a symmetry test for piezoelectricity predicts that Fe7Si4O16 (P21/c) has a largest ratio of the squared effective piezoelectric coefficient e31,f to the absolute permittivity of 0.0 GPa, a hydrostatic piezoelectric coefficient d_h of 0.0 pC/N, a highest piezoelectric charge constant in shear of 0.0 pC/N and a maximum thickness-shear electromechanical coupling coefficient k² of 0.0 %.
a symmetry test for piezoelectricity gives LiCa2FeN2 (P42/mnm) a largest ratio of the squared effective piezoelectric coefficient e31,f to the absolute permittivity of 0.0 GPa, a hydrostatic piezoelectric coefficient d_h of 0.0 pC/N, a highest piezoelectric charge constant in shear of 0.0 pC/N and a maximum thickness-shear electromechanical coupling coefficient k² of 0.0 %.
a symmetry test for piezoelectricity predicts that RbNa2CrO4 (P21/m) has a largest ratio of the squared effective piezoelectric coefficient e31,f to the absolute permittivity of 0.0 GPa, a hydrostatic piezoelectric coefficient d_h of 0.0 pC/N, a highest piezoelectric charge constant in shear of 0.0 pC/N and a maximum thickness-shear electromechanical coupling coefficient k² of 0.0 %.